{"compound": "NiPt2Ru", "space_group": "P4/mmm", "system": "uniaxial strain ∥ [110]: -3.6%", "method": "PET-OMAD-S (machine-learned potential)", "energy relative to the unstrained cell [meV/atom]": 24.93, "uniaxial stress, positive in tension [GPa]": -17.78}
{"compound": "HfSiO4", "space_group": "I-4m2", "system": "+0.75% biaxial strain in the (001) plane", "method": "LDA", "energy relative to the unstrained cell [meV/atom]": 1.163, "mean in-plane stress, positive in tension [GPa]": 2.514}
{"compound": "ordered TiSi0.5Ge0.5", "space_group": "Pmmm", "system": "under biaxial strain of +1% in the (001) plane", "method": "PBE", "remark": "doubtful", "energy relative to the unstrained cell [meV/atom]": 1.960}
{"compound": "ordered Cd0.25Zn0.75S0.625Se0.375", "space_group": "P3m1", "system": "(11-20) in-plane biaxial strain of +1.5%, no out-of-plane cell relaxation", "method": "Stillinger-Weber (force field)", "energy relative to the unstrained cell [meV/atom]": 5.320, "mean in-plane stress, positive in tension [GPa]": 2.453}
{"compound": "Zn5S3Se2", "space_group": "R3m", "system": "+1.5% shear strain between [0001] and [1-100]", "method": "PET-OMat-S+D3(BJ) (machine-learned potential)", "energy relative to the unstrained cell [meV/atom]": 0.367, "shear stress [GPa]": 0.381}
{"compound": "Ti4C3", "space_group": "R3m", "system": "uniaxial strain ∥ [0001]: +2%", "method": "MACE-MPA-0 (machine-learned potential)", "energy relative to the unstrained cell [meV/atom]": 3.616, "uniaxial stress, positive in tension [GPa]": 4.815}
{"compound": "beta-Ge3N4", "system": "under biaxial strain of -1% in the (0001) plane", "method": "PET-OMAD-S (machine-learned potential)", "energy relative to the unstrained cell [meV/atom]": 3.125, "mean in-plane stress, positive in tension [GPa]": -4.084}
{"compound": "Ga2NP", "space_group": "P-4m2", "system": "-3.6% uniaxial strain along [100]", "method": "PET-MAD-S 1.6 (machine-learned potential)", "energy relative to the unstrained cell [meV/atom]": 11.91, "uniaxial stress, positive in tension [GPa]": -6.648}
{"compound": "Cu2CeSiGe", "space_group": "I4mm", "system": "(100) in-plane biaxial strain of +1.6%, no out-of-plane cell relaxation", "method": "PET-OMat-S (machine-learned potential)", "energy relative to the unstrained cell [meV/atom]": 6.403, "mean in-plane stress, positive in tension [GPa]": 3.632}
{"compound": "WMoO6", "space_group": "Cmm2", "system": "+1% uniaxial strain along [100]", "method": "PBE", "energy relative to the unstrained cell [meV/atom]": 0.532, "uniaxial stress, positive in tension [GPa]": 1.245}
{"compound": "Bi2S3", "space_group": "R-3m", "system": "+1.5% biaxial strain in the (0001) plane, other dimensions held", "method": "r2SCAN+D4", "energy relative to the unstrained cell [meV/atom]": 4.083, "mean in-plane stress, positive in tension [GPa]": 1.722}
{"compound": "BiAlO3", "space_group": "R-3", "system": "(0001) in-plane biaxial strain of +2.4%, no out-of-plane cell relaxation", "method": "r2SCAN+D4", "energy relative to the unstrained cell [meV/atom]": 13.75, "mean in-plane stress, positive in tension [GPa]": 6.150}
{"compound": "InSbNP", "space_group": "P3m1", "system": "under biaxial strain of +2% in the (0001) plane", "method": "PET-OMAD-S+D3(BJ) (machine-learned potential)", "energy relative to the unstrained cell [meV/atom]": 9.467, "mean in-plane stress, positive in tension [GPa]": 3.547}
{"compound": "ordered CdMnSe0.5Te1.5", "space_group": "Cm", "system": "(001) in-plane biaxial strain of +4.5%, no out-of-plane cell relaxation", "method": "SevenNet-0+D3(BJ) (machine-learned potential)", "energy relative to the unstrained cell [meV/atom]": 32.60, "mean in-plane stress, positive in tension [GPa]": 3.432}
{"compound": "Mo3NbC2N2", "space_group": "P3m1", "system": "uniaxial strain ∥ [11-20]: -1.6%", "method": "MACE-MPA-0 (machine-learned potential)", "energy relative to the unstrained cell [meV/atom]": 3.660, "uniaxial stress, positive in tension [GPa]": -7.043}
{"compound": "TiMoSe4", "space_group": "P-6m2", "system": "-1% uniaxial strain along [0001]", "method": "PBE+D3(BJ)", "energy relative to the unstrained cell [meV/atom]": 0.538, "uniaxial stress, positive in tension [GPa]": -0.636}
{"compound": "Al2NP", "space_group": "P3m1", "system": "-2% biaxial strain in the (0001) plane", "method": "PBEsol+D3(BJ)", "energy relative to the unstrained cell [meV/atom]": 9.100, "mean in-plane stress, positive in tension [GPa]": -5.072}
{"compound": "InTe", "space_group": "Fm-3m", "system": "-3% uniaxial strain along [001]", "method": "r2SCAN", "remark": "doubtful", "energy relative to the unstrained cell [meV/atom]": 8.411}
{"compound": "SrTiO3", "space_group": "R3m", "system": "+2.25% biaxial strain in the (11-20) plane", "method": "PBE", "remark": "doubtful: the cells may differ in a second way, such as a distortion that only some of them made, so their differences needn't come from the stated change", "energy relative to the unstrained cell [meV/atom]": 9.408}
{"compound": "Zn2SSe", "space_group": "P3m1", "system": "+3% uniaxial strain along [11-20]", "method": "PBEsol+D3(BJ)", "energy relative to the unstrained cell [meV/atom]": 3.852, "uniaxial stress, positive in tension [GPa]": 1.986}
{"compound": "GeTiO4", "space_group": "P-421m", "system": "(001) in-plane biaxial strain of +1.6%, no out-of-plane cell relaxation", "method": "rigid-ion Morse (force field)", "energy relative to the unstrained cell [meV/atom]": 8.286, "mean in-plane stress, positive in tension [GPa]": 7.939}
{"compound": "ZrSnTe4", "system": "sheet, -0.8% biaxial strain in its plane", "method": "PET-OMat-S (machine-learned potential)", "energy relative to the unstrained cell [meV/atom]": 0.903, "mean in-plane stress, positive in tension [N/m]": -0.379}
{"compound": "ordered Cd0.5Zn0.5SnO3", "space_group": "R3", "system": "-1.5% uniaxial deformation along [11-20], cell otherwise fixed", "method": "LDA", "energy relative to the unstrained cell [meV/atom]": 2.553, "uniaxial stress, positive in tension [GPa]": -4.639}
{"compound": "PbCsBr2Cl", "space_group": "P4/mmm", "system": "under biaxial strain of +0.8% in the (100) plane", "method": "SevenNet-0+D3(BJ) (machine-learned potential)", "energy relative to the unstrained cell [meV/atom]": 0.866, "mean in-plane stress, positive in tension [GPa]": 0.425}